First-principles data

Q: What does r²SCAN give for Fe5Co3B8 (Cm) (remark: doubtful: it includes the strain energy of another functional's geometry)?
A: The alloy formation enthalpy from the Pnma parent compounds FeB and CoB is 27.74 meV per atom.